Computed values

According to PBEsol with a finer k-mesh on r²SCAN+rVV10 geometries, a zero-bias MIM junction of FE Hf0.5Zr0.5O2(001) (Pca2_1) with W(110) on both sides (8 cation planes thick, ordered alloy, bcc W strained to fit the film, abrupt single-domain model, polarization counted from cubic fluorite, polarized from bottom to top, with one added O atom between cation planes 5 and 6 from the bottom, one per 79 Å², neutral cell) (remark: not checked against measurements; includes a change in the film far from the defect) has a formation energy of the inserted oxygen atom relative to O2 at 0 K, uncorrected of -0.98 eV.